First-principles data

According to LAK on r²SCAN geometries, an O atom (bonded to 2 Ga and 1 Zn; 2.01 Å from the defect) at interstitial H (charge +1; as a hydroxyl; nearest metals Zn at 2.3 Å, Ga at 2.4 Å, Ga at 2.8 Å, Zn at 3.0 Å and Zn at 3.1 Å) in amorphous Ga-Zn oxide (Ga:Zn = 1:2) (remark: such values missed their lab check; a learned potential made the glass; includes a lasting rearrangement of the glass) has an oxygen-17 quadrupolar coupling C_Q of 3.53 MHz.

According to rev-vdW-DF2, BO* + * → B* + O* on Si-terminated tetragonal MoSi₂(112), with * a surface site (remark: not checked against measurements; the surface itself rearranges; an adsorbed atom has sunk below the surface) has a reaction energy for separately adsorbed reactants and products of 0.17 eV.

At the r²SCAN level, an interstitial N atom (Nᵢ) in bixbyite indium sesquioxide (space group Ia-3, No. 206) (charge +3, atom: O with 1 N at 1.28 Å and 2 In at 2.29 to 2.43 Å, 1.3 Å from the defect) shows a ground-state partial charge on oxygen from Bader analysis of -0.73 e.

According to G₀W₀@r²SCAN + r²SCAN relaxation energies, an interstitial Ru atom (Ruᵢ) in cubic boron nitride (remark: a lower state may be missing; not converged with the cell's size; less sure for a partly filled d or f shell; a charge may not be stable; the host's gap may be too narrow; not checked against measurements) has a charge-state transition level (+1/0) referenced to the VBM of 4.06 eV.

According to r²SCAN+rVV10, polar orthorhombic (Pca21) HfO2 with Ti on 6.25% of the cation sites ((001) film at -3% biaxial strain, one quasi-random Hf30Ti2O64 cell, uniform polarization reversal with oxygen crossing the cation planes, through Pbcm) (remark: this method missed its lab check; real films switch at far lower fields) has an ideal coercive field from the steepest point of the switching energy profile, forward of 18.2 MV/cm and an intrinsic Ec from the steepest slope of the path (backward) of 18.2 MV/cm.

At the transition-state theory on ωB97M-V//r²SCAN+rVV10 level, the reaction SiH2CH3* → SiH* + CH4(g) (elimination from an adsorbed fragment; the group's CH3 leaves with one of its own H atoms) at two bonded surface atoms (Si-SiH2CH3 and Si-H) on H-terminated Si(110) except at the reaction site (1.25 nm² cell) (remark: not checked against measurements) shows a log₁₀ of the first-order rate constant for crossing the barrier from the start of the path, in s⁻¹, at 400 °C of -8.1, a log₁₀ of the first-order rate constant for crossing the barrier from the start of the path, in s⁻¹, at 600 °C of -3.1, a log₁₀ of the first-order rate constant for crossing the barrier from the start of the path, in s⁻¹, at 800 °C of 0.0 and a log₁₀ of the first-order rate constant for crossing the barrier from the start of the path, in s⁻¹, at 1000 °C of 2.2.

At the r²SCAN+rVV10 level, one HCl molecule in fluorinated silicate glass (SiOF) containing 7 at.% F (Si₃₆F₈O₆₈ cell) (at one cell's lowest site, centred 2.9 Å from the nearest atom of the undisturbed glass, closest contact H to F 2.32 Å, at rest) (remark: the glass is a bond-switching model) shows a maximum guest harmonic frequency in the frozen-host approximation of 2890 cm⁻¹, a 2nd largest harmonic wavenumber of the guest species with the host immobilized of 240 cm⁻¹, a 3rd highest harmonic frequency from the guest-only partial Hessian of 160 cm⁻¹, a 4th largest harmonic wavenumber of the guest species with the host immobilized of 100 cm⁻¹, a 5th largest harmonic wavenumber of the guest species with the host immobilized of 70 cm⁻¹ and a 6th largest harmonic wavenumber of the guest species with the host immobilized of 40 cm⁻¹.

At the PBE0-D3(BJ) level, gaseous Ga(mmp) (mmp: 1-methoxy-2-methyl-2-propoxo) shows a min. d(Ga-O) (central atom–ligand) of 1.841 Å, a maximum centre–ligand Ga–O bond distance of 2.495 Å, an IAO partial charge of the central Ga atom of 0.39 e and a Bader charge of the central Ga atom of 0.69 e.

According to CCSD(T)//ωB97X-D3(BJ), gas-phase dissociative attachment (e + SiH₂=NH → H + SiH₂N⁻) (parent molecule: silanimine) (remark: not checked against measurements) has an Eth (thermochemical, 0 K) of 2.79 eV.

At the DD-RSH-CAM level, a substitutional Au impurity at the Si site (AuSi) in GeSi₃ (space group P-4m2, No. 115) (an ordered alloy, on the 2g site with 2 Si + 2 Ge neighbours at a mean 2.38 Å) (remark: spin-orbit coupling matters here, and is left out; less sure for a partly filled d or f shell; this method missed its lab check) shows a charge-state transition level (+1/0) referenced to the VBM of 0.21 eV, a charge-state transition level (+1/0) under the CBM of 0.68 eV, a charge-state transition level (0/−1) referenced to the VBM of 0.58 eV and a charge-state transition level (0/−1) under the CBM of 0.32 eV.

At the r²SCAN level, an O atom (bonded to 1 Ga and 3 Zn; 3.41 Å from the defect) at an O vacancy holding one H (charge +1; as H on metal; the missing O was bonded to 2 In and 1 Ga; nearest metals Ga at 1.8 Å, In at 2.2 Å, In at 2.4 Å, Ga at 3.4 Å and Zn at 3.5 Å) in amorphous 3:1:2 indium-gallium-zinc oxide (remark: not checked against measurements; a learned potential made the glass; without the cell's charged background, about 0.2 eV higher per unit of positive charge; with the core hole its sign may differ) shows an initial-state O 1s binding energy relative to the average for oxygen in the defect-free film of 0.56 eV and an initial-state O 1s core-level binding energy shift relative to the same atom in the defect-free structure of 0.03 eV.

At the RPBE level, the Σ5 (210)[001] symmetric tilt grain boundary in bcc Ta (remark: not checked against measurements; the cut leaves faces that lie above the crystal's plain ones; may depend on the cell's size) shows an ideal work of separation of 3.88 J/m^2.

At the harmonic transition-state theory on r²SCAN+rVV10//rev-vdW-DF2 level, the reaction CH3N* → CH2N* + H* on Si-terminated Mo5Si3(110) (remark: the same calculation in rev-vdW-DF2 missed its lab check on barriers) shows a log10 of the rate constant of the forward reaction in s⁻¹ at 200 °C of 2.3, a log10 of the rate constant of the forward reaction in s⁻¹ at 300 °C of 4.1, a log10 of the rate constant of the forward reaction in s⁻¹ at 400 °C of 5.4 and a log₁₀(k_−1/s⁻¹), reverse step, per site with θ = 1 for each reacting adsorbate, T = 300 °C of 6.0.

At the CCSD(T)//ωB97X-D3(BJ) level, the gas-phase ion-pair formation e⁻ + AlF3(OMe2) → AlF3⁻ + Me2O⁺ + e⁻ (remark: not checked against measurements) shows an Eth (thermochemical, 0 K) of 10.54 eV.

According to r²SCAN, Mn at the coincidence interface of Mo(110) with β-Si3N4(0001) (most stable site, one solute atom per 1.05 nm², matched at 15:2 surface cells, rotated by 19.5°, Si3N4 strained by 3.6% and 1.5%) (remark: an idealized interface, with no sites tried inside the Si3N4) has a minimum Mn-N distance from the solute of 2.11 Å, a minimum Mn-Mo distance from the solute of 2.65 Å, a minimum Mn-Si distance from the solute of 2.67 Å, a Bader charge on the Mn solute atom of 0.43 e, a Hirshfeld magnetic moment on the Mn solute atom of 3.27 μB and a Voronoi cell volume of the Mn solute of 14.4 Å3.

According to r²SCAN + T-matrix and Boltzmann transport, a substitutional H impurity at the N site (HN) in wurtzite aluminium nitride (charge -1, 1 unpaired electron, H relaxed off the site, like an interstitial beside a vacancy, no free-carrier scattering, 1e20 defects/cm³, 300 K, relaxation-time approximation) (remark: this method missed its lab check on dopants that give free carriers; the defect's scattering is probably a little low; leaves out scattering by the defect's spin or reorientation; the change in the bonds probably reaches beyond the atoms calculated) has a 50% accumulation frequency of the lattice thermal conductivity of 5.5 THz and a mean free path below which phonons carry 50% of the heat of 63 nm.

According to r²SCAN+rVV10, the reaction GeH4(g) + Cl* → GeH3* + HCl(g) (exchange with a surface group; the two bonds swap partners) at a surface Ge atom next to Ge on Si(001)-(2×1):Cl (2.36 nm² cell) has a ZPE shift of the forward reaction barrier, from the adsorbed state of -0.05 eV, a difference in zero-point energy between the transition state and the separated reactants of -0.03 eV, a zero-point vibrational contribution to ΔE_ads in the pre-reaction state of 0.02 eV and a zero-point energy correction to the reaction energy from the separated reactants to the separated products of -0.01 eV.

According to HSE06 ΔSCF on r²SCAN+rVV10 geometries, a Si atom (in C3H9Si; bonded to 3 C, and to S of the surface) of the adsorbed product of the step S-H* + SiMe3(NMe2) → S-SiMe3* + HNMe2 on (2×1)-reconstructed Ge(100) surface with one Ge–SH and one Ge–H per dimer, all Ge–SH on the same side of the row (coverage 0.78 per nm²) (remark: its lab check passed, but had no case like this; the product may have lower forms) has an EB(Si 2p3/2) (adsorbate-free surface E_vac = 0, calibrated to one experimental line) of 105.45 eV.

At the r²SCAN level, O-vacancy defect in a-In-Ga-Zn-O of metal composition In:Ga:Zn = 10:1:1 (atomic) (mean over O sites bonded to 3 In + 1 Zn) (remark: a learned potential made the glass; not checked against measurements) shows an energy relative to the average O site, charge +2 of 0.07 eV.

At the scalar-relativistic LDA level, an isolated pair of neutral Ne and Re atoms (lowest electronic state found, relative to the separate atoms) (remark: not checked against measurements; lacks spin-orbit coupling, which matters here) shows a V(r = 2.6 Å) of 0.131 eV, a V(r = 2.8 Å) of 0.038 eV, a V(r = 3 Å) of -0.006 eV and a V(r = 3.25 Å) of -0.027 eV.

According to r²SCAN, the W_Cu–Cl_Cu defect pair in Cu (copper) (space group Fm-3m, No. 225) (108-site supercell, 3.96 Å apart, on lattice sites 3.57 Å apart, sharing no host neighbours) has a shortest Cl-Cu interatomic distance of 2.41 Å and an offset Δr(Cl) from the lattice site of 0.36 Å.

According to r²SCAN+rVV10, Sc substituting for Ga paired with an N vacancy at the 180° domain wall on (10-10) in wurtzite GaN (the zigzag inversion boundary IDB*, charge +1, defect at (0.333, 0.667, 0) and (-0.333, 0.333, 0) of the non-polar parent's cell, one defect per 99 Å² of wall, wall moving held flat) (remark: not checked against measurements) has a DW migration barrier, defect-free, same wall area of 3.439 eV.

According to r²SCAN+rVV10//rev-vdW-DF2, atomic Si adsorbed on Si/Ti-terminated Ti5Si3(0001) (remark: the same calculation in rev-vdW-DF2 missed its lab check; run without spin, with rev-vdW-DF2's change with spin added; the program warned about an electronic state) has an energy of formation from SiH₄(g) and H₂(g) of -0.38 eV.

According to PBEsol + Boltzmann transport, Al-terminated CsCl-type NiAl(100) with 6.9 N atoms per nm², deposited at random and annealed (mean of 2 samples, 131 Å² surface cell) (remark: the same calculation in r2SCAN missed its lab check on pure metals) has a fraction of drift momentum lost in surface scattering, 1 - p (0 if specular) of 0.797 and a slope of film resistivity versus inverse thickness per surface, thick-film limit of 9.14 μΩ cm nm.